| Crystal | Space group | System | Functional | Remark | Result |
|---|---|---|---|---|---|
| clean p(2×2) Si(100) with tilted (buckled) surface dimers and adsorbed MoOCl₄ | - | molecular adsorption, coverage 0.85 nm⁻² | HSE06-D3//r2SCAN+rVV10 | the same calculation in r2SCAN+rVV10 missed its lab check; partly dissociated, with a bond stretched by over 18%; at best metastable, as a reacted form is lower in r2SCAN+rVV10 | ΔE_ads (negative means binding) -5.45 eV |
| Ga₂O₃ (amorphous) | - | Ga atom (neighbours O at 1.82, 1.89 and 1.92 Å; nearest metal Ga at 3.10 Å; 1.92 Å from the defect) with the most spin in its sphere at an O vacancy (charge +1; the missing O was bonded to 3 Ga; nearest metals Ga at 1.9 Å, Ga at 2.0 Å, Ga at 2.2 Å, Ga at 3.1 Å and Ga at 3.3 Å) | HSE06 on r2SCAN geometries | not checked against measurements; a learned potential made the glass; this method's Ga and In couplings were 30 to 70% too small in two measured radicals; the isotropic part lacks core polarization; this form is never the stable one in HSE06 | isotropic hyperfine parameter for ⁶⁹Ga 2735 MHz; principal value of A(⁶⁹Ga) with the smallest magnitude 2661 MHz; intermediate-magnitude principal value of the ⁶⁹Ga hyperfine tensor 2662 MHz; principal ⁶⁹Ga HFCC (largest in magnitude) 2881 MHz |
| amorphous InGaZnO4 (cooled at 3 K/ps) | - | O atom (neighbours Ga at 1.88 Å (which has 4 O), In at 2.22 Å (6 O), In at 2.28 Å (5 O), In at 2.31 Å (6 O)), defect-free, quenched sample 2, 1 eV broadening, energy scale calibrated to ZnO's measured peak | r2SCAN with a full core hole | not checked against measurements; a learned potential made the glass | maximum cross-section σ_max of the 1st of 2 O K-edge absorption peaks 1.28 Mb; O K-edge absorption cross section at the 2nd of 2 peaks 1.03 Mb |
| amorphous Al₂O₃ with 7.2 OH/nm² | - | reaction Zr(NMe2)4 → Zr(NMe2)3* + NMe2* (Zr(NMe2)4 = tetrakis(dimethylamido)zirconium), 1.11 nm² of surface per supercell | r2SCAN+rVV10 | this method missed its lab check on barriers; crowded by its periodic images; one patch of a glass that a learned potential made; other bonds change too; the saddle may be that of another motion; the slab has a lower form | apparent barrier (transition state vs. separated reactants) -1.12 eV |
| reaction Rh(C2H4)2(acac)* + O* → Rh(C2H4)2* + CH3C(O)2CHC(CH3)O* on Rh(111) | - | acac: acetylacetonate | r2SCAN+rVV10//rev-vdW-DF2 | the same calculation in rev-vdW-DF2 missed its lab check; only an estimate, as no saddle converged; the slab's lower magnetic state isn't used | energy barrier measured from the isolated adsorbed reactants 1.74 eV |
| α-quartz SiO2 | P3221 | P on Si's site next to a vacancy of O, charge +1, C1 symmetry | HSE06 at r2SCAN's lattice | - | mean P–O distance (defect P to 3 O neighbours) 1.551 Å |
| otherwise H-covered 4H-SiC(0001) with bilayer steps | - | reaction BH3(g) → BH2* + H* (dissociative adsorption; BH2 goes to the C atom and H to the Si atom) at an atom of a step's edge and a top atom bonded to it (bare C and bare Si), 2.62 nm² cell | r2SCAN+rVV10 | - | B–C distance for the bond formed in the reaction, in the product 1.55 Å; H–Si distance for the bond formed in the reaction, in the product 1.49 Å |
| conversion of adsorbed RuOF₄ and adsorbed silicon into adsorbed RuOF₃ and adsorbed SiF on Ru(0001) | - | - | RPBE//rev-vdW-DF2 | - | energy barrier measured from the isolated adsorbed reactants 0.41 eV |
| LuSi | Cmcm, orthorhombic | - | DFT (PBEsol) | not checked against measurements | G/A (ballistic) across (001) 0.784 ×10¹⁵ S/m²; G/A (ballistic) across (100) 0.238 ×10¹⁵ S/m²; G/A (ballistic) across (010) 0.316 ×10¹⁵ S/m²; G/A (ballistic) across (110) 0.254 ×10¹⁵ S/m²; G/A (ballistic) across (101) 0.605 ×10¹⁵ S/m²; G/A (ballistic) across (011) 0.741 ×10¹⁵ S/m² |
| amorphous HfO₂ with 6.7 OH/nm² | - | reaction O-[C4H12NSi]* + Hf(NMe2)4 → O-Hf(NMe2)3* + [C4H12NSi]NMe2 (Hf(NMe2)4 = tetrakis(dimethylamido)hafnium) at a full inhibitor layer of bis(dimethylamino)dimethylsilane (bound by SiMe2(NMe2)2 + H* → SiC4H12N* + C2H7N; 1.7 per nm²), less one molecule per cell,, 1.19 nm² of surface per supercell | optB88-vdW//r2SCAN+rVV10 | not checked against measurements; one patch of a glass that a learned potential made; other bonds change too | adsorbed-product state energy with respect to the isolated reactants -1.61 eV |
| Si(001)-(2×1) with all other surface sites capped by H | - | reaction SiH3Cl(g) → SiH2Cl* + H* (dissociative adsorption; SiH2Cl goes to the Ge atom and H to the Si atom) at the two atoms of one dimer (bare Si and bare Ge), slab model with a 2.36 nm² lateral cell | transition-state theory on r2SCAN+rVV10 | this method missed its lab check on barriers | log rate (base 10, s⁻¹ per free site) with the gas at 1 Torr as the initial state, at 400 °C 3.5; log rate (base 10, s⁻¹ per free site) with the gas at 1 Torr as the initial state, at 600 °C 3.2; log rate (base 10, s⁻¹ per free site) with the gas at 1 Torr as the initial state, at 800 °C 3.0; log rate (base 10, s⁻¹ per free site) with the gas at 1 Torr as the initial state, at 1000 °C 2.9; log10 of the rate constant in s⁻¹ from the adsorbed state at 400 °C 11.2; log10 of the rate constant in s⁻¹ from the adsorbed state at 600 °C 11.5 |
| bare TiN(100) surface | - | reaction [C8H10N]* + Ru(EtCp)2 → EtCp* + [C8H10N]Ru(EtCp)* (Ru(EtCp)2 = bis(ethylcyclopentadienyl)ruthenium) at a full inhibitor layer of N,N-dimethylaniline (bound by PhNMe2 → C8H10N* + ½ H2; 2.2 per nm²), cell footprint 1.78 nm², gas pressure set to 10 Pa | transition-state theory on optB88-vdW//r2SCAN+rVV10 | not checked against measurements; from a constrained structure, not a true saddle; its electronic state is in doubt; the final products' energy is unknown; with estimated vibrations | log10 of the site-normalised net rate (s⁻¹) at 150 °C, parallel reactions not considered -71.4; log10 of the site-normalised net rate (s⁻¹) at 250 °C, parallel reactions not considered -58.0; log10 of the site-normalised net rate (s⁻¹) at 350 °C, parallel reactions not considered -48.8 |
| the gas-phase dissociative ionization e⁻ + InMeF → InMe⁺ + F + 2 e⁻ | - | - | r2SCAN-D4//ωB97X-D3(BJ) | not checked against measurements | reaction threshold energy from thermochemistry at 0 K 11.13 eV |
| post-reaction complex for the gas-phase silyl transfer TaI₅ + Si₂H₆ → Ta(SiH₃)I₄ + SiH₃I | - | multiplicity = 1 | PW6B95-D3(BJ)//ωB97X-D3(BJ) | not checked against measurements | H(298 K) − ΣH(free reactants, 298 K) 3.1 kJ/mol |
| an O vacancy with added 2 H near the interface of amorphous SiO2 on amorphous InGaZnO4 | - | 2.2 Å into the amorphous InGaZnO4 from interface 1 | hybrid DFT (HSE06) | one site in one model; shallow levels aren't counted; the passivant doesn't stay bonded at the defect; includes a wider rearrangement of the stack | equilibrium charge state over the entire bandgap of amorphous InGaZnO₄ 4 e |
| Hf₀.₅Zr₀.₅O₂:Si (6.25 cat%) in the monoclinic P21/c phase | - | -1% biaxial strain relative to the polar phase's (001) plane, lowest-energy orientation for this phase, one Hf₁₅Zr₁₅Si₂O₆₄ SQS cell | DFT (LDA) | not checked against measurements; the monoclinic phase is strongly distorted | calculated electronic band gap (counting any defect levels) 3.89 eV |